First-principles data

At the transition-state theory with Eckart tunneling on ωB97M-V//ωB97X-D3(BJ) level, the gas-phase abstraction SiH(CH3)3 + CF3 → SiH(CH2)(CH3)2 + CHF3 shows a decadic logarithm of the fraction of reactive collisions in the infinite-pressure limit at 100 °C of -8.3, a decadic logarithm of the fraction of reactive collisions in the infinite-pressure limit at 200 °C of -7.7, a decadic logarithm of the fraction of reactive collisions in the infinite-pressure limit at 300 °C of -7.2 and a decadic logarithm of the fraction of reactive collisions in the infinite-pressure limit at 400 °C of -6.8. According to transition-state theory with Eckart tunneling on ωB97M-V//ωB97X-D3(BJ), the gas-phase silylation RuOF4 + SiH2Cl2 → RuO(SiHCl2)F3 + HF (remark: not checked against measurements) has a decadic logarithm of the fraction of reactive collisions in the infinite-pressure limit at 100 °C of -23.6, a decadic logarithm of the fraction of reactive collisions in the infinite-pressure limit at 200 °C of -19.8, a decadic logarithm of the fraction of reactive collisions in the infinite-pressure limit at 300 °C of -17.2 and a decadic logarithm of the fraction of reactive collisions in the infinite-pressure limit at 400 °C of -15.4. According to transition-state theory with Eckart tunneling on ωB97M-V//ωB97X-D3(BJ), the vapor-phase conversion of Ti(C<sub>2</sub>H<sub>5</sub>)Cl<sub>3</sub> and Zn(C<sub>2</sub>H<sub>5</sub>)<sub>2</sub> into Ti(C<sub>2</sub>H<sub>5</sub>)<sub>2</sub>Cl<sub>2</sub> and Zn(C<sub>2</sub>H<sub>5</sub>)Cl by exchange of ligands (remark: not checked against measurements; a lower saddle may exist; overstated, as the saddle lies below the reactants) has a decadic logarithm of the fraction of reactive collisions in the infinite-pressure limit at 100 °C of -8.0, a decadic logarithm of the fraction of reactive collisions in the infinite-pressure limit at 200 °C of -7.9, a decadic logarithm of the fraction of reactive collisions in the infinite-pressure limit at 300 °C of -7.8 and a decadic logarithm of the fraction of reactive collisions in the infinite-pressure limit at 400 °C of -7.7. At the transition-state theory with Eckart tunneling on ωB97M-V//ωB97X-D3(BJ) level, the gas-phase proton-transfer ligand exchange between WOF<sub>4</sub> and HN(CH<sub>3</sub>)<sub>2</sub> forming WO(N(CH<sub>3</sub>)<sub>2</sub>)F<sub>3</sub> + HF (remark: this method missed its lab check on rates) shows a decadic logarithm of the fraction of reactive collisions in the infinite-pressure limit at 100 °C of -8.3, a decadic logarithm of the fraction of reactive collisions in the infinite-pressure limit at 200 °C of -7.5, a decadic logarithm of the fraction of reactive collisions in the infinite-pressure limit at 300 °C of -7.0 and a decadic logarithm of the fraction of reactive collisions in the infinite-pressure limit at 400 °C of -6.6. According to transition-state theory with Eckart tunneling on ωB97M-V//ωB97X-D3(BJ), the gas-phase silylation SiH3N(CH3)2 + Si2Cl6 → CH3N(CH3)SiH2SiCl3 + SiHCl3 (remark: not checked against measurements) has a decadic logarithm of the fraction of reactive collisions in the infinite-pressure limit at 100 °C of -34.8, a decadic logarithm of the fraction of reactive collisions in the infinite-pressure limit at 200 °C of -28.8, a decadic logarithm of the fraction of reactive collisions in the infinite-pressure limit at 300 °C of -24.8 and a decadic logarithm of the fraction of reactive collisions in the infinite-pressure limit at 400 °C of -22.0. According to transition-state theory with Eckart tunneling on ωB97M-V//ωB97X-D3(BJ), the gas-phase oxidative addition W(CO)5 + HF → WHF(CO)5 (remark: this method missed its lab check on rates; may be far slower at low pressure) has a decadic logarithm of the fraction of reactive collisions in the infinite-pressure limit at 100 °C of -10.5, a decadic logarithm of the fraction of reactive collisions in the infinite-pressure limit at 200 °C of -9.0, a decadic logarithm of the fraction of reactive collisions in the infinite-pressure limit at 300 °C of -8.0 and a decadic logarithm of the fraction of reactive collisions in the infinite-pressure limit at 400 °C of -7.3. At the transition-state theory with Eckart tunneling on ωB97M-V//ωB97X-D3(BJ) level, gas-phase abstraction from Sn(CH<sub>3</sub>)<sub>4</sub> by CH<sub>3</sub> to form Sn(CH<sub>2</sub>)(CH<sub>3</sub>)<sub>3</sub> and CH<sub>4</sub> shows a decadic logarithm of the fraction of reactive collisions in the infinite-pressure limit at 100 °C of -9.1, a decadic logarithm of the fraction of reactive collisions in the infinite-pressure limit at 200 °C of -8.0, a decadic logarithm of the fraction of reactive collisions in the infinite-pressure limit at 300 °C of -7.2 and a decadic logarithm of the fraction of reactive collisions in the infinite-pressure limit at 400 °C of -6.5. At the transition-state theory with Eckart tunneling on ωB97M-V//ωB97X-D3(BJ) level, the gas-phase ligand exchange BBr3 + SiCl4 → BBr2Cl + SiBrCl3 (remark: not checked against measurements) shows a decadic logarithm of the fraction of reactive collisions in the infinite-pressure limit at 100 °C of -24.0, a decadic logarithm of the fraction of reactive collisions in the infinite-pressure limit at 200 °C of -20.0, a decadic logarithm of the fraction of reactive collisions in the infinite-pressure limit at 300 °C of -17.5 and a decadic logarithm of the fraction of reactive collisions in the infinite-pressure limit at 400 °C of -15.6. According to transition-state theory with Eckart tunneling on ωB97M-V//ωB97X-D3(BJ), the gas-phase abstraction SiH(N(CH3)2)3 + NH2 → Si(N(CH3)2)3 + NH3 has a decadic logarithm of the fraction of reactive collisions in the infinite-pressure limit at 100 °C of -5.4, a decadic logarithm of the fraction of reactive collisions in the infinite-pressure limit at 200 °C of -5.1, a decadic logarithm of the fraction of reactive collisions in the infinite-pressure limit at 300 °C of -4.8 and a decadic logarithm of the fraction of reactive collisions in the infinite-pressure limit at 400 °C of -4.6. According to transition-state theory with Eckart tunneling on ωB97M-V//ωB97X-D3(BJ), the gas-phase abstraction Ru(cod)(CO)3 + O → Ru(cyclo[CH2CH2CHCHCH2CHCHCH])(CO)3 + OH (cod: 1,5-cyclooctadiene) (remark: not checked against measurements; in ωB97M-V at 300 °C it's limited by collisions, so only an upper bound; overstated, as the saddle lies below the reactants; the pair may be trapped as a complex) has a decadic logarithm of the fraction of reactive collisions in the infinite-pressure limit at 100 °C of 0.0, a decadic logarithm of the fraction of reactive collisions in the infinite-pressure limit at 200 °C of 0.0, a decadic logarithm of the fraction of reactive collisions in the infinite-pressure limit at 300 °C of 0.0 and a decadic logarithm of the fraction of reactive collisions in the infinite-pressure limit at 400 °C of 0.0. At the transition-state theory with Eckart tunneling on ωB97M-V//ωB97X-D3(BJ) level, the gas-phase proton-transfer ligand exchange between RuOF<sub>4</sub> and CH<sub>3</sub>CH(CH<sub>3</sub>)OH forming RuO(CH<sub>3</sub>CH(CH<sub>3</sub>)O)F<sub>3</sub> + HF (remark: this method missed its lab check on rates; overstated, as the saddle lies below the reactants) shows a decadic logarithm of the fraction of reactive collisions in the infinite-pressure limit at 100 °C of -4.2, a decadic logarithm of the fraction of reactive collisions in the infinite-pressure limit at 200 °C of -4.6, a decadic logarithm of the fraction of reactive collisions in the infinite-pressure limit at 300 °C of -4.8 and a decadic logarithm of the fraction of reactive collisions in the infinite-pressure limit at 400 °C of -5.0. According to transition-state theory with Eckart tunneling on ωB97M-V//ωB97X-D3(BJ), the vapor-phase conversion of MoOF<sub>4</sub> and TiCl<sub>4</sub> into MoOClF<sub>3</sub> and TiCl<sub>3</sub>F by exchange of ligands (remark: not checked against measurements; part of the path wasn't followed, so the barrier may be higher) has a decadic logarithm of the fraction of reactive collisions in the infinite-pressure limit at 100 °C of -7.9, a decadic logarithm of the fraction of reactive collisions in the infinite-pressure limit at 200 °C of -7.2, a decadic logarithm of the fraction of reactive collisions in the infinite-pressure limit at 300 °C of -6.8 and a decadic logarithm of the fraction of reactive collisions in the infinite-pressure limit at 400 °C of -6.5. At the transition-state theory with Eckart tunneling on ωB97M-V//ωB97X-D3(BJ) level, the gas-phase reaction Ta(CH<sub>3</sub>)<sub>3</sub>(OH)Cl + H<sub>2</sub>O → Ta(CH<sub>3</sub>)<sub>3</sub>(OH)<sub>2</sub> + HCl (remark: this method missed its lab check on rates) shows a decadic logarithm of the fraction of reactive collisions in the infinite-pressure limit at 100 °C of -8.8, a decadic logarithm of the fraction of reactive collisions in the infinite-pressure limit at 200 °C of -7.8, a decadic logarithm of the fraction of reactive collisions in the infinite-pressure limit at 300 °C of -7.2 and a decadic logarithm of the fraction of reactive collisions in the infinite-pressure limit at 400 °C of -6.7. At the transition-state theory with Eckart tunneling on ωB97M-V//ωB97X-D3(BJ) level, the vapor-phase conversion of TaH<sub>3</sub>Cl<sub>2</sub> and SiH<sub>4</sub> into TaH<sub>4</sub>Cl and SiH<sub>3</sub>Cl by exchange of ligands (remark: not checked against measurements) shows a decadic logarithm of the fraction of reactive collisions in the infinite-pressure limit at 100 °C of -16.7, a decadic logarithm of the fraction of reactive collisions in the infinite-pressure limit at 200 °C of -14.2, a decadic logarithm of the fraction of reactive collisions in the infinite-pressure limit at 300 °C of -12.6 and a decadic logarithm of the fraction of reactive collisions in the infinite-pressure limit at 400 °C of -11.4. At the transition-state theory with Eckart tunneling on ωB97M-V//ωB97X-D3(BJ) level, the vapor-phase conversion of AlH(CH<sub>3</sub>)<sub>2</sub> and SiH(CH<sub>3</sub>)<sub>3</sub> into AlH<sub>2</sub>(CH<sub>3</sub>) and Si(CH<sub>3</sub>)<sub>4</sub> by exchange of ligands (remark: not checked against measurements) shows a decadic logarithm of the fraction of reactive collisions in the infinite-pressure limit at 100 °C of -19.0, a decadic logarithm of the fraction of reactive collisions in the infinite-pressure limit at 200 °C of -16.3, a decadic logarithm of the fraction of reactive collisions in the infinite-pressure limit at 300 °C of -14.4 and a decadic logarithm of the fraction of reactive collisions in the infinite-pressure limit at 400 °C of -13.1. At the transition-state theory with Eckart tunneling on ωB97M-V//ωB97X-D3(BJ) level, the vapor-phase conversion of SiCl<sub>3</sub>CH<sub>3</sub> and Al(CH<sub>3</sub>)<sub>3</sub> into SiCl<sub>2</sub>(CH<sub>3</sub>)<sub>2</sub> and Al(CH<sub>3</sub>)<sub>2</sub>Cl by exchange of ligands (remark: not checked against measurements) shows a decadic logarithm of the fraction of reactive collisions in the infinite-pressure limit at 100 °C of -17.5, a decadic logarithm of the fraction of reactive collisions in the infinite-pressure limit at 200 °C of -15.2, a decadic logarithm of the fraction of reactive collisions in the infinite-pressure limit at 300 °C of -13.6 and a decadic logarithm of the fraction of reactive collisions in the infinite-pressure limit at 400 °C of -12.4.